non-crystalline Ga-Zn oxide of metal composition Ga:Zn = 5:1, Ga atom (with a share of the trapped electrons; neighbours O at 1.84, 1.90 and 1.96 Å; nearest metal Ga at 2.39 Å; 1.56 Å from the defect) at an O vacancy (charge 0; the missing O was bonded to 3 Ga; nearest metals Ga at 1.5 Å, Ga at 1.6 Å, Ga at 2.8 Å, Ga at 3.1 Å and Ga at 3.7 Å); LAK on r2SCAN geometries (remark: such values missed their lab check; a learned potential made the glass); ⁷¹Ga quadrupolar coupling constant C_Q -27.7 MHz; electric-field-gradient (EFG) asymmetry η 0.64
otherwise H-passivated 3C-SiC(001)-2×1, reaction C2H5* → H* + C2H4(g) (β-hydride elimination; the group's β H atom goes to the Si atom that bore the alkyl) at the two atoms of one dimer (Si-C2H5 and Si-H), 1.52 nm² slab cell; r2SCAN+rVV10 (remark: other bonds change too); ΔE_ZPE of activation -0.16 eV; ΔZPE of reaction (to separated products) -0.21 eV